Ag in Fm-3m, Re_Ag at the (111) CTB by r2SCAN -> net atomic charge of Re from Bader analysis, site nearest the fault plane 0.20 e, nearest-neighbour distance of Re at the site closest to the fault plane 2.879 Å, Bader charge on Re in the bulk-like region far from the fault 0.19 e, dNN(Re) far from the fault 2.878 Å, relaxation volume far from the fault -2.0 Å^3
additional rhenium atom in the amorphous Ti38B25N37 matrix, seeded in the largest open-volume sites and relaxed, site-averaged by r2SCAN (remark: a learned potential made the glass) -> Bader charge of Re at the transition state of the easiest hop 0.20 e, atomic volume of Re from Bader analysis, saddle point of the easiest hop 18.0 Å^3, local moment on the Re atom at the top of the lowest migration barrier 0.1 μ_B, nearest-neighbor distance of Re at the saddle point of the lowest-barrier hop 1.99 Å
Ru2Al3 in I4/mmm, Re migration by the vacancy mechanism, on Ru's site, paired with a vacancy of Ru by r2SCAN -> Bader charge of Re in the lowest-energy configuration -3.43 e, magnetic moment of the rhenium atom in the minimum-energy configuration 0 μ_B, ground-state relaxation volume 0.5 Å^3, shortest Re-Al distance in the lowest-energy state 2.58 Å, shortest Re-Ru distance in the lowest-energy state 3.10 Å